DFT-PBE predicts that a 2D sheet of HfO2 (biaxially strained in plane by +2.4%) (remark: without LO-TO splitting) has a highest zone-center phonon frequency of 520 cm⁻¹.